Computed values

a free-standing α-PbO2-type (Pbcn) TiO2(100) slab with 6 cation layers (3 adsorbed H2O per face per 27 Å² surface unit cell, indices based on a 4.5 × 5.5 × 4.9 Å unit cell) was studied in r2SCAN+rVV10 (remark: not checked against measurements), where its cation interlayer distance d_1,2, counted from the surface and averaged over the two sides of the slab equals 2.275 Å, its cation interlayer distance d_2,3, counted from the surface and averaged over the two sides of the slab equals 2.262 Å and its cation interlayer distance d_3,4, counted from the surface and averaged over the two sides of the slab equals 2.265 Å.